First-principles data

When rhombohedral Cd7BeSeTe7 (R3m) is calculated with HSE06 (remark: doubtful: it includes the strain energy of another functional's geometry), the heat of formation is -0.55 eV atom⁻¹. When MgMn2O3 (C2/m) is calculated with r2SCAN, the heat of formation is -2.26 eV atom⁻¹. We ran rev-vdW-DF2 on rhombohedral Ca4Se3 (R-3m) and found that its heat of formation is -1.76 eV atom⁻¹. When tetragonal Cs2RbRuF6 (I4/m) is calculated with optB88-vdW (remark: doubtful: it includes the strain energy of another functional's geometry), the heat of formation is -2.80 eV atom⁻¹. When monoclinic Ag2Au6GeSb (C2) is calculated with OFR2 (remark: doubtful: it includes the strain energy of another functional's geometry), the heat of formation is 0.05 eV atom⁻¹. When YLuFe2CGe2 (Cm) is calculated with r2SCAN, the heat of formation is -0.54 eV atom⁻¹. We ran MACE-MPA-0 (machine-learned potential) on TlSe-type InGaTe2 (I4/mcm) and found that its heat of formation is -0.33 eV atom⁻¹. We ran SevenNet-0+D3(BJ) (machine-learned potential) on C8H2Cl4O4 (C2/m) and found that its heat of formation is -0.54 eV atom⁻¹.